{"formula": "bare Cu(111) slab", "case": "reaction [C6H6N]* + CoCp2 → C5H5* + [C6H6N]Co(C5H5) (CoCp2 = bis(cyclopentadienyl)cobalt) at a full inhibitor layer of aniline (bound by aniline → C6H6N* + ½ H2; 5.4 per nm²), less one molecule per cell,, 1.48 nm² periodic slab, gas held at 10 Pa", "xc": "transition-state theory on rev-vdW-DF2//r2SCAN+rVV10", "remark": "not checked against measurements; a lower path may exist; an inhibitor lifts off the surface, over an unknown barrier; from a constrained structure, not a true saddle; with estimated vibrations", "log10 of the rate constant of the reaction from the adsorbed state in s⁻¹ (250 °C)": -29.7}